Computed values

1. NbTi₂Mo₂S₁₀ [Cm], two-dimensional (2D) nanosheet, 2-layer: r2SCAN+D3(BJ) workfunction 6.2 eV